{"compound": "Al2Mg15Ca2", "space_group": "R-3m, rhombohedral", "method": "DFT (r2SCAN)", "volume per atom [Å^3/atom]": 24.0}
{"compound": "TaYbSr2O6", "space_group": "P2_1/c, monoclinic", "method": "DFT (r2SCAN)", "crystal density [g/cm^3]": 7.51, "E_compound − E_competing phases [meV/atom]": -55, "atomization energy per atom [eV per atom]": 6.44}
{"compound": "Tc2SrO8", "space_group": "P-3m1, trigonal", "system": "without spin polarization", "method": "DFT (PBE)", "volume per atom [Å^3/atom]": 22.7}
{"compound": "Al2Co4TaTi", "space_group": "P4/mmm, tetragonal", "method": "DFT (r2SCAN)", "volume per atom [Å^3/atom]": 12.6}
{"compound": "CuLaS2", "space_group": "P2_1/c, monoclinic", "method": "hybrid DFT (HSE06)", "calculated band gap Eg [eV]": 2.29}
{"compound": "Th7Si3", "space_group": "P6_3mc, hexagonal", "method": "DFT (r2SCAN)", "crystal density [g/cm^3]": 10.01, "atomization energy per atom [eV per atom]": 5.96, "N(EF) [per eV per atom]": 1.231}
{"compound": "MgRb4I6", "space_group": "Im-3m, cubic", "method": "r2SCAN+rVV10", "net magnetization [Bohr magnetons per atom]": 0.00}
{"compound": "LiLa2Sb4", "space_group": "P-4m2", "method": "DFT (r2SCAN)", "volume per atom [Å^3/atom]": 28.6}